LiCaGaF6 (P312), (11-20) surface plane, 5.1 Å film | DFT (r2SCAN) | VBM depth below vacuum 8.68 eV
tetragonal SrWO4, Lu_Sr defect, 25% Lu | DFT (r2SCAN) | cell spin magnetic moment 1 μB
MgRuAs (Pnma), neutral Mg-on-Ru antisite, 24-atom cell, from the pure elements | rev-vdW-DF2 (remark: doubtful: it includes the strain energy of another functional's geometry) | defect formation energy 0.91 eV
SrCuCrAs2 (I-4m2) | r²SCAN+rVV10 | calculated VBM–CBM gap 0.00 eV